Formula	Symmetry	Functional	Remark	Magnetic moment [μB per atom]
O9 Sc1 V3	#11	hybrid DFT (HSE06)	-	0.00
Cs2 Hf1 Li2 Se4	#21	r2SCAN+rVV10	-	0.00
Br6 O18 Pt1 Rb2	#148	DFT (r2SCAN)	-	0.00
C1 Fe2 Si1 Sm1	#63	DFT (r2SCAN)	4f moments left out	0.00
Fe1 Mg3 O4	#221	r2SCAN+U	-	0.00
indium metaphosphate	#9	r2SCAN+rVV10	-	0.00
Heusler Ru<sub>2</sub>FeSi	-	r2SCAN+rVV10	-	1.02
Lu5 Si3	#193	DFT (r2SCAN)	-	0.00
Cd16 Mg8 Mo1 Se32 Zn7	#5	r2SCAN+rVV10	the magnetic order is undecided	0.06
Bi1 Pd12 Y3	#123	DFT (r2SCAN)	-	0.00
C1 Si64	#35	DFT (r2SCAN)	-	0.00
In12 O28 Pa1 Sb3	#12	hybrid DFT (HSE06)	-	0.00